In-Ga-O in the amorphous phase (In:Ga at. ratio 2:1), In atom (neighbours O at 2.07, 2.10, 2.12, 2.26 and 2.36 Å; H at 1.87 Å; nearest metal Ga at 3.04 Å; 1.87 Å from the defect) at interstitial H (charge -1; as H on metal; nearest metals In at 1.9 Å, In at 2.0 Å, In at 2.4 Å, Ga at 2.7 Å and Ga at 3.2 Å)
functional: LAK ΔSCF on r2SCAN geometries
remark: not checked against measurements; a learned potential made the glass; usually not the lowest form at this charge; without the cell's charged background, about 0.2 eV higher per unit of positive charge
core-electron binding energy shift ΔCEBE of In 3d from the In mean in the defect-free film: -0.38 eV